Calculated properties

1. orthorhombic Pd3S in Cmcm, no. 63: r²SCAN V/N 16 Å³ per atom
2. trigonal HfTaSnTe6 in P3m1, no. 156, under uniaxial strain of -3% in the [1-100] direction: r2SCAN+D3(BJ) V/N 30 Å³ per atom
3. monoclinic C20H8Se2 in P21/c, no. 14: HSE06+D3 theoretical minimum vertical band gap 2.573 eV, harmonic mean of the directional hole effective masses 3.392 mₑ
4. Y5ScNi2Zn4 in C2/m, +3% biaxial strain in the (001) plane: optB88-vdW DOS within ~0.4 eV of EF 0.761 states/eV per atom